Formula & Case & Functional & Remark & Energy change on adsorption of the intact molecule (negative if bound) [eV] \\
\hline
amorphous Si3N4 with 4.3 NH2 and 4.3 NH per nm² & tricarbonyl(2,3-dimethylbutadiene)ruthenium adsorbed on a full inhibitor layer of acetylacetone (enol) (bound by Hacac + NH2* → C5H7O2* + NH3; 3.4 per nm²), 1.16 nm² cell & HSE06-D3(BJ)//r2SCAN+rVV10 & not checked against measurements; one patch of a glass that a learned potential made; the slab has a lower form & -0.61 \\